Computed values

r2SCAN+rVV10 predicts that Ge(111) whose top Ge atoms each carry one H, after 7.2 O per nm² have adsorbed (simulation cell with a 1.25 nm² cross-section parallel to the surface) has a number of severed backbonds in the slab cell of 0.